iron oxide Fe7O11 [C2/c] by r2SCAN+U -> highest magnetic moment on any atom 3.88 μ_B, μ0M 0.00 T, FM stabilisation energy against the most favourable competing order -207 meV per magnetic atom
YGeRuO6 [P312] by r2SCAN -> highest magnetic moment on any atom 1.56 μ_B, μ0M 0.00 T, FM stabilisation energy against the most favourable competing order -34 meV per magnetic atom
magnesium iridium oxide Mg3IrO6 [P21/c] by r2SCAN -> highest magnetic moment on any atom 1.10 μ_B, μ0M 0.00 T, FM stabilisation energy against the most favourable competing order -74 meV per magnetic atom
nickel vanadium oxide Ni3VO5 [C2/m] by r2SCAN+U -> highest magnetic moment on any atom 1.69 μ_B, μ0M 0.00 T, FM stabilisation energy against the most favourable competing order -53 meV per magnetic atom
Co4Sn5 intermetallic [C2/m] by r2SCAN (remark: the magnetic order is undecided) -> highest magnetic moment on any atom 1.56 μ_B, FM stabilisation energy against the most favourable competing order -2 meV per magnetic atom
ruthenium oxide Ru3O8 [P21/c] by r2SCAN -> highest magnetic moment on any atom 0.91 μ_B, μ0M 0.00 T, modulus of the electron spin polarization P(EF) 0.00 %, FM stabilisation energy against the most favourable competing order -75 meV per magnetic atom
K3FeO2 [P41212] by r2SCAN -> highest magnetic moment on any atom 2.50 μ_B, μ0M 0.00 T, FM stabilisation energy against the most favourable competing order -6 meV per magnetic atom
strontium copper cobalt nitride Sr2Cu3Co2N3 [Pmmm] by r2SCAN (remark: the magnetic order is undecided) -> highest magnetic moment on any atom 1.70 μ_B, μ0M 0.03 T, modulus of the electron spin polarization P(EF) 64 %, FM stabilisation energy against the most favourable competing order 0.0 meV per magnetic atom
Fe3Ge2 [R-3m] by r2SCAN -> highest magnetic moment on any atom 2.46 μ_B, μ0M 0.00 T, modulus of the electron spin polarization P(EF) 0.00 %, FM stabilisation energy against the most favourable competing order -7 meV per magnetic atom; vs experiment: Fe1.5Ge (alloy, Ni2In type, P63/mmc): saturation moment per atom 0.84 μB
GeIr2O6 [P2/c] by r2SCAN (remark: the magnetic order is undecided) -> highest magnetic moment on any atom 0.29 μ_B, μ0M 0.02 T, modulus of the electron spin polarization P(EF) 5 %, FM stabilisation energy against the most favourable competing order -5 meV per magnetic atom
copper scandium oxide CuSc2O4 [P21/c] by r2SCAN -> highest magnetic moment on any atom 0.63 μ_B
scandium manganese aluminum silicide ScMnAl2Si2 [P63/mmc] by r2SCAN -> highest magnetic moment on any atom 1.28 μ_B, μ0M 0.01 T, modulus of the electron spin polarization P(EF) 24 %, FM stabilisation energy against the most favourable competing order -16 meV per magnetic atom
copper vanadium oxide CuV8O20 [Amm2] by r2SCAN (remark: the magnetic order is undecided) -> highest magnetic moment on any atom 0.19 μ_B, μ0M 0.03 T, modulus of the electron spin polarization P(EF) 96 %, FM stabilisation energy against the most favourable competing order 0.5 meV per magnetic atom
Fe3O2F4 [P42/mnm] by r2SCAN -> highest magnetic moment on any atom 3.73 μ_B, μ0M 0.00 T, modulus of the electron spin polarization P(EF) 0.00 %, FM stabilisation energy against the most favourable competing order -181.7 meV per magnetic atom
La4AsO2 [P-3] by r2SCAN+rVV10 -> highest magnetic moment on any atom 0.25 μ_B, μ0M 0.00 T, modulus of the electron spin polarization P(EF) 0.00 %, FM stabilisation energy against the most favourable competing order -20 meV per magnetic atom
La4FeCo2NiSi4 [P-42m] by r2SCAN -> highest magnetic moment on any atom 1.55 μ_B, μ0M 0.05 T, modulus of the electron spin polarization P(EF) 54 %